Simulation summary

ZrTiS₂Se₂ [Cm] was studied in r2SCAN+D3(BJ), where its mean Zr–neighbor distance (6 nearest neighbors) equals 2.605 Å and its mean Ti–neighbor distance (6 nearest neighbors) equals 2.509 Å.
Within r²SCAN, Zr₂NbCo₄Ge₄ [Imm2] is found to have a mean Zr–neighbor distance (6 nearest neighbors) of 2.766 Å.